Computed values

Within DD-PBE0 on HSE06 geometries, a complex of Y substituting for Al and Mg substituting for Al in wurtzite aluminum nitride in P63mc (charge +1, spin 1, about C1 symmetry, nucleus: Al with 4 N at 1.85 to 1.91 Å, 1.91 Å from the atom with the most spin) is found to have an e²qQ/h of ²⁷Al of 6.97 MHz and a Voronoi spin population of the atom of -0.003 electrons.